First-principles data

1. Mg2STe in R3m, +4.5% shear strain between [1-100] and [0001]: HISS+SOC calculated E_gap 2.37 eV
2. NaAgZnSnS4 in I-4: mBEEF (remark: doubtful) directional harmonic mean hole mass ⟨1/mh*⟩⁻¹ 0.750 mₑ
3. InAlS3 in R3m: rev-vdW-DF2 (remark: without LO-TO splitting) highest-frequency Γ mode without LO–TO splitting 493 cm-1
4. Zr3Se3S2Te in P1: r²SCAN+rVV10 mass per unit volume 4.976 g/cc, average nearest-neighbor distance 2.640 angstrom, lattice constant a 6.549 angstrom, unit cell dimension b 6.550 angstrom, c-axis length 7.303 angstrom, mean Zr-site bond distance (CN = 6) 2.686 angstrom
5. GeB2Se4 in I422: LDA ΔEf -0.07 eV atom⁻¹
6. HfSnGe2O8 in Cmm2: PET-MAD-S 1.6 (machine-learned potential) average volume per atom 10.8 Å3/atom
7. Ga2Al3P4As in Imm2: PBEsol calculated E_gap 1.38 eV
8. NaTl2InBr4 in P2/m: r2SCAN (remark: doubtful) directional harmonic mean hole mass ⟨1/mh*⟩⁻¹ 0.339 mₑ